crystal	space group	system	functional	remark	result
Sc2IrCoGa4	Amm2	+2% biaxial strain in the (001) plane	r2SCAN	-	cell parameter a 6.721 angstrom; b 4.169 angstrom; lattice parameter c 9.389 angstrom; volumetric mass density 7.827 g/cm3; average nearest-neighbour interatomic distance 2.524 angstrom; d_min(Ir–first shell) 2.545 angstrom
C3H20N4Se10	Fmm2	-	SevenNet-l3i5+D3(BJ) (machine-learned potential)	doubtful: it relaxed to a cell whose proportions differ from the given one's by over 8%	V/N 15.4 Å3/atom
Pb2HfS4	Pbam	-	PBEsol	-	V/N 23.9 Å3/atom
Zr5NbC5	C2/m	-	PET-OMAD-S (machine-learned potential)	-	bulk modulus 191 GPa
ZrLiGe	I4/mmm	-	OFR2	-	V/N 17.5 Å3/atom
CrV3P4	Pm	-	r2SCAN	-	V/N 13.0 Å3/atom
ZnPb3Se2Te2	R3m	-	HSE06	-	volumetric mass density 7.562 g/cm3; average nearest-neighbour interatomic distance 2.905 angstrom; cell parameter a 4.341 angstrom; lattice parameter c 44.40 angstrom; mean distance d_avg of the 6 nearest atoms from the Zn site 2.956 angstrom
NiTi	P31m	-	r2SCAN	-	net magnetic moment μ 0.18 Bohr magnetons per atom
AuAgCo6In4	P3m1	-	r2SCAN	-	volumetric mass density 9.976 g/cm3; average nearest-neighbour interatomic distance 2.618 angstrom; cell parameter a 4.408 angstrom; lattice parameter c 11.05 angstrom; mean first-shell distance at the Co site 2.850 angstrom
Nb2MoRu	P4/mmm	-	PET-OMat-S (machine-learned potential)	-	C44 67.01 GPa; ν_VRH 0.331; v_L (polycrystal) 5.869 km/s; polycrystalline shear wave velocity 2.950 km/s; Debye temperature from elastic constants 386.8 K
CsAcSe2	P63/mmc	on the lattice of CsAcTe2	HSEsol	-	calculated bandgap 3.04 eV
HgZnSe2	Cm	Cm order with 54% unlike pairs	HSE06	-	calculated bandgap 0.91 eV